{"compound": "Ce-substituted Pca2₁ HfO2, 6.25% of cation sites", "system": "(001)-oriented film at +2% epitaxial strain, biaxial, one Hf30Ce2O64 special quasirandom structure, uniform switching through the Pbcm phase, oxygen ions passing through the cation planes", "method": "r²SCAN+rVV10", "volume per cation site (TS) [Å^3]": 33.35, "theoretical band gap E_g (at the transition state) [eV]": 2.01}
{"compound": "polar orthorhombic (space group No. 29, Pca2_1) ZrO2 containing Mo on 12.5% of cation sites and compensating cation-site vacancies on 6.25% of cation sites", "system": "zero stress, single Zr26Mo4O64 SQS, homogeneous polarization switching via Pbcm, O ions crossing the cation planes", "method": "r²SCAN+rVV10", "volume per cation site (TS) [Å^3]": 32.97, "theoretical band gap E_g (at the transition state) [eV]": 1.93}
{"compound": "Ta- and N-doped o-Hf0.5Zr0.5O2 (Pca2₁), Ta on 3.12% of cation sites and N on 1.56% of anion sites", "system": "stress-free boundary conditions, one quasirandom Zr16Hf15TaO63N simulation cell, whole-cell polarization switching that swaps polar and spacer layers", "method": "r²SCAN+rVV10", "remark": "another path to the same state is lower", "volume per cation site (TS) [Å^3]": 35.67, "theoretical band gap E_g (at the transition state) [eV]": 4.35}
{"compound": "tin-doped tetragonal-phase HfO2 (P42/nmc), doping level 25% of cation sites", "system": "fully relaxed, single Hf24Sn8O64 SQS", "method": "r²SCAN+rVV10", "remark": "the tetragonal cell is distorted, and is tetragonal only on average", "volume/cation [Å^3]": 33.80}
{"compound": "La-doped wurtzite AlN (16.7% of cations replaced), dopants in full columns along [0001]", "system": "unstressed, Al40La8N48 simulation cell, polarization switching of 48 f.u. along the lowest unconstrained path identified", "method": "r²SCAN+rVV10", "volume per cation site (TS) [Å^3]": 24.11, "c/a ratio at the transition state": 1.618, "theoretical band gap E_g (at the transition state) [eV]": 2.72}
{"compound": "orthorhombic (oIII, Pca2_1) Hf0.5Zr0.5O2 with 1.56% of its oxygen sites left vacant without charge compensation", "system": "no applied stress, one quasirandom Hf16Zr16O63 supercell, lowest-energy route found for polarity inversion of 32 f.u., path unconstrained", "method": "r²SCAN+rVV10", "remark": "the saddle is unconfirmed", "volume per cation site (TS) [Å^3]": 33.12, "theoretical band gap E_g (at the transition state) [eV]": 1.95}
{"compound": "layered hexagonal (held flat) Al0.83Sc0.17N with Gd on 16.7% of the cation sites", "system": "stress-free, one quasi-random Al32Sc8Gd8N48 cell", "method": "r²SCAN+rVV10", "volume/cation [Å^3]": 23.39, "c/a axial ratio": 1.283}
{"compound": "wurtzite Al0.75Sc0.25N with 8.33% Y on the cation sublattice", "system": "no applied stress, one quasirandom Al32Sc12Y4N48 supercell, lowest-energy route found for polarity inversion of 48 f.u., path unconstrained", "method": "r²SCAN+rVV10", "volume per cation site (TS) [Å^3]": 23.77, "c/a ratio at the transition state": 1.516, "theoretical band gap E_g (at the transition state) [eV]": 3.08}
{"compound": "orthorhombic Hf0.25Zr0.75O2 (space group Pbca, antipolar)", "system": "fully relaxed, single Zr24Hf8O64 SQS", "method": "r²SCAN+rVV10", "volume/cation [Å^3]": 33.45}
{"compound": "tetragonal (P42/nmc) ZrO2 with Ba on 3.12% of the cation sites and compensating vacancies on 1.56% of the O sites", "system": "clamped to the polar phase's (001) plane at +1% biaxial strain, in its own lowest orientation, one quasi-random Zr31BaO63 cell", "method": "r²SCAN+rVV10", "remark": "the tetragonal cell is distorted, and is tetragonal only on average", "volume/cation [Å^3]": 34.79, "mean biaxial stress (tension positive) [GPa]": 2.9}
{"compound": "non-polar orthorhombic (Pbcn) HfO2 with Al on 12.5% of the cation sites and compensating vacancies on 3.12% of the O sites, with the dopants filling adjacent cation planes in turn, normal to the polar phase's b axis", "system": "unstrained Hf28Al4O62 supercell", "method": "r²SCAN+rVV10", "volume/cation [Å^3]": 35.15}
{"compound": "P42/nmc tetragonal HfO2, Be on 9.38% of cation sites, compensating O vacancies on 4.69% of O sites", "system": "fully relaxed, single Hf29Be3O61 SQS", "method": "r²SCAN+rVV10", "remark": "the tetragonal cell is distorted, and is tetragonal only on average", "volume/cation [Å^3]": 32.92}
{"compound": "P21/c-HfO2", "system": "epitaxial constraint: polar phase (111), biaxial strain -2%, orientation chosen by lowest energy for this phase", "method": "r²SCAN+rVV10", "remark": "the monoclinic phase is strongly distorted", "volume/cation [Å^3]": 34.14, "mean biaxial stress (tension positive) [GPa]": -3.8}
{"compound": "Sc-doped layered hexagonal AlN (16.7% of cation sites, layers held flat)", "system": "in-plane lattice fixed to that of wurtzite (0001) at 0% biaxial strain, one Al40Sc8N48 special quasirandom structure", "method": "r²SCAN+rVV10", "volume/cation [Å^3]": 19.46, "c/a axial ratio": 1.398, "mean biaxial stress (tension positive) [GPa]": -30.6}
{"compound": "Pca2₁ Hf0.5Zr0.5O2 with 3.12% Ca on cation sites, compensated by vacancies on 1.56% of O sites", "system": "(001)-oriented film at 0% epitaxial strain, biaxial, one Zr16Hf15CaO63 special quasirandom structure, uniform switching through the Pbcm phase, oxygen ions passing through the cation planes", "method": "r²SCAN+rVV10", "volume per cation site (TS) [Å^3]": 32.92, "theoretical band gap E_g (at the transition state) [eV]": 3.79}
{"compound": "wurtzite Al0.75Sc0.25N with 8.33% Y on the cation sublattice", "system": "(0001)-oriented film at +2% biaxial strain, single Al32Sc12Y4N48 special quasirandom structure, lowest unconstrained polarization-switching path found for 48 formula units", "method": "r²SCAN+rVV10", "volume per cation site (TS) [Å^3]": 23.81, "c/a ratio at the transition state": 1.463, "theoretical band gap E_g (at the transition state) [eV]": 2.86}